DFT results

Calculations on K4U3Si4O17 (space group No. 12) with HSE06 yield a computed band gap E_g of 2.6 eV. Calculations on La2Au5Zn5 (space group No. 47) with r2SCAN yield a formation energy from the elements of -0.6 eV per atom.